First-principles data

Task: estimate the r2SCAN result for CaMg2Bi2 [P-3m1] (lattice fixed to that of CaMg2Sb2).
Answer: calculated smallest direct gap 1.354 eV

Q: What does PET-OMAD-S+D3(BJ) (machine-learned potential) give for Ga7P4Sb3 [Cm] (Cm ordering, 48% unlike pairs)?
A: The heat of formation is -0.21 eV/atom.